Computed values

NaLiTa2O6 in R3 | PBEsol (remark: doubtful: it includes the strain energy of another functional's geometry) | ΔH_mix relative to LiTaO3 (R3c) and NaTaO3 (R3c): 16.94 meV per atom